DFT results

Compound	System	Theory	Remark	ε∞ (E ⊥ c)	High-frequency dielectric constant parallel to the c axis
wurtzite Al0.67Sc0.33N with B on 8.33% of the cation sites	(0001) film at -1% biaxial strain, one quasi-random Al28Sc16B4N48 cell	r2SCAN+rVV10	this method missed its lab check	5.11	5.32
In-doped wurtzite GaN with In on 8.33% of cation sites	(0001) film at +3% biaxial strain, one quasi-random Ga44In4N48 cell	LDA	the same calculation in r2SCAN+rVV10 missed its lab check	6.18	6.13
Gd-doped wurtzite GaN with Gd on 33.3% of cation sites	(0001) film at +3% biaxial strain, one quasi-random Ga32Gd16N48 cell	r2SCAN	the same calculation in r2SCAN+rVV10 missed its lab check	6.40	6.34
Y-doped wurtzite GaN with Y on 16.7% of cation sites	(0001) film at 0% biaxial strain, one quasi-random Ga40Y8N48 cell	r2SCAN+rVV10	this method missed its lab check	5.76	5.86
w-Al0.67Sc0.33N with Zn at 6.25% of the metal sites and charge-balancing vacancies at 2.08% of the N sites	stress-free, one quasi-random Al29Sc16Zn3N47 cell	PBEsol	the same calculation in r2SCAN+rVV10 missed its lab check	5.61	5.97
charge-compensated wurtzite AlN with 2.08% of the cation sites and 2.08% of the N sites vacant	stress-free, Al47N47 cell	HSE06	the same calculation in r2SCAN+rVV10 missed its lab check	4.14	4.29
wurtzite ZnO with Li on 16.7% of the cation sites and B on 16.7% of the cation sites	stress-free, one quasi-random Zn32Li8B8O48 cell	PBEsol	the same calculation in r2SCAN+rVV10 missed its lab check	4.02	4.14
Y-doped wurtzite AlN with Y on 4.17% of cation sites	stress-free, one quasi-random Al46Y2N48 cell	PBEsol	the same calculation in r2SCAN+rVV10 missed its lab check	4.70	4.91
wurtzite Al0.75Sc0.25N with B on 8.33% of the cation sites	(0001) film at +3% biaxial strain, one quasi-random Al32Sc12B4N48 cell	r2SCAN+rVV10	this method missed its lab check	4.95	5.16
Ga-doped wurtzite Al0.67Sc0.33N with Ga on 8.33% of cation sites	(0001) film at +2% biaxial strain, one quasi-random Al28Sc16Ga4N48 cell	r2SCAN	the same calculation in r2SCAN+rVV10 missed its lab check	5.10	5.37
wurtzite AlN alloyed with Ga and La at 12.5% and 12.5% of the cation sites, respectively	stress-free, one quasi-random Al36Ga6La6N48 cell	r2SCAN	the same calculation in r2SCAN+rVV10 missed its lab check	5.08	5.19
wurtzite AlN alloyed with Zn and Zr at 16.7% and 16.7% of the cation sites, respectively	(0001) film at -1% biaxial strain, one quasi-random Al32Zn8Zr8N48 cell	r2SCAN	the same calculation in r2SCAN+rVV10 missed its lab check	5.21	5.40
wurtzite AlN with Be on 8.33% of the cation sites and Ge on 8.33% of the cation sites	stress-free, one quasi-random Al40Be4Ge4N48 cell	r2SCAN	the same calculation in r2SCAN+rVV10 missed its lab check	4.32	4.54
wurtzite Al0.67Sc0.33N with 4.17% Be on the cation sublattice and 4.17% O on the anion sublattice	stress-free, one quasi-random Al30Sc16Be2N46O2 cell	PBEsol	the same calculation in r2SCAN+rVV10 missed its lab check	5.32	5.64
cation-deficient wurtzite ZnO with 2.08% of cation sites vacant to compensate La on 4.17% of cation sites	stress-free, one quasi-random Zn45La2O48 cell	LDA	the same calculation in r2SCAN+rVV10 missed its lab check	4.84	4.94
wurtzite Al0.67Sc0.33N with Ti on 4.17% of the cation sites and C on 4.17% of the anion sites	stress-free, one quasi-random Al30Sc16Ti2C2N46 cell	PBEsol	the same calculation in r2SCAN+rVV10 missed its lab check	5.74	6.10
wurtzite GaN alloyed with Zn and Zr at 16.7% and 16.7% of the cation sites, respectively	(0001) film at -2% biaxial strain, one quasi-random Ga32Zn8Zr8N48 cell	r2SCAN	the same calculation in r2SCAN+rVV10 missed its lab check	6.01	6.26
In-doped wurtzite Ga0.75Sc0.25N with In on 12.5% of cation sites	stress-free, one quasi-random Ga30Sc12In6N48 cell	HSE06	the same calculation in r2SCAN+rVV10 missed its lab check	5.43	5.58
wurtzite AlN alloyed with Mg and Ge at 12.5% and 12.5% of the cation sites, respectively	stress-free, one quasi-random Al36Mg6Ge6N48 cell	LDA	the same calculation in r2SCAN+rVV10 missed its lab check	4.66	4.90
wurtzite GaN with Zn on 12.5% of the cation sites and Mo on 4.17% of the cation sites	stress-free, one quasi-random Ga40Zn6Mo2N48 cell	PBEsol	the same calculation in r2SCAN+rVV10 missed its lab check; the gap is narrow, which makes responses unsure	6.84	7.21
wurtzite-type GaN	(0001) film at 0% biaxial strain	r2SCAN	the same calculation in r2SCAN+rVV10 missed its lab check	5.37	5.53
wurtzite Al0.75Sc0.25N with Ca on 2.08% of the cation sites and Si on 2.08% of the cation sites	stress-free, one quasi-random Al34Sc12SiCaN48 cell	PBEsol	the same calculation in r2SCAN+rVV10 missed its lab check	5.24	5.50
Sc-doped wurtzite AlN with Sc on 4.17% of cation sites	stress-free, one quasi-random Al46Sc2N48 cell	r2SCAN	the same calculation in r2SCAN+rVV10 missed its lab check	4.28	4.47
wurtzite GaN with Mg on 33.3% of the cation sites and Ta on 16.7% of the cation sites	stress-free, one quasi-random Ga24Mg16Ta8N48 cell	r2SCAN	the same calculation in r2SCAN+rVV10 missed its lab check	5.50	5.78
wurtzite AlN with Sr on 4.17% of the cation sites and Ge on 4.17% of the cation sites	stress-free, one quasi-random Al44Sr2Ge2N48 cell	r2SCAN+rVV10	this method missed its lab check	4.37	4.53
wurtzite AlN with Sr on 8.33% of the cation sites and Ge on 8.33% of the cation sites	stress-free, one quasi-random Al40Sr4Ge4N48 cell	r2SCAN+rVV10	this method missed its lab check	4.56	4.71
wurtzite GaN alloyed with Sr and Zr at 12.5% and 12.5% of the cation sites, respectively	stress-free, one quasi-random Ga36Sr6Zr6N48 cell	PBEsol	the same calculation in r2SCAN+rVV10 missed its lab check	6.65	6.80
wurtzite AlN with Be on 16.7% of the cation sites and Ge on 16.7% of the cation sites	stress-free, one quasi-random Al32Be8Ge8N48 cell	r2SCAN+rVV10	this method missed its lab check	4.48	4.68
wurtzite GaN alloyed with Mg and Ti at 16.7% and 16.7% of the cation sites, respectively	stress-free, one quasi-random Ga32Mg8Ti8N48 cell	HSE06	the same calculation in r2SCAN+rVV10 missed its lab check	5.39	5.56
cation-deficient wurtzite Al0.75Sc0.25N with 2.08% of cation sites vacant to compensate Si on 6.25% of cation sites	(0001) film at +1% biaxial strain, one quasi-random Al32Sc12Si3N48 cell	r2SCAN+rVV10	this method missed its lab check	4.82	5.04
Gd-doped wurtzite GaN with Gd on 16.7% of cation sites	stress-free, one quasi-random Ga40Gd8N48 cell	HSE06	the same calculation in r2SCAN+rVV10 missed its lab check	5.49	5.58
wurtzite ZnO with Li on 25% of the cation sites and Al on 25% of the cation sites	stress-free, one quasi-random Zn24Li12Al12O48 cell	LDA	the same calculation in r2SCAN+rVV10 missed its lab check	3.76	3.84